DFT results

Calculations on beryllium at the nitrogen position in tantalum nitride (TaN) (P-62m) with RPBE on r2SCAN geometries (remark: not checked against measurements; may not be converged with the cell's size) yield a Be impurity formation energy, referenced to bulk Be and N2 of 4.37 eV. Calculations on scandium at the silicon position in trinickel silicide (Ni3Si) (Pm-3m) with RPBE on r2SCAN geometries (remark: not checked against measurements) yield a heat of solution of scandium (references: bulk Sc and bulk Si) of 0.54 eV.